Computed values

Compound, Case, Method, Remark, Phonon thermal conductivity of the isotopically pure crystal at room temperature [W/m·K]
rutile GeO2, averaged over crystallographic directions, PBEsol (partly with r2SCAN force constants) + Boltzmann transport (3- and 4-phonon scattering), not checked against measurements, 47.6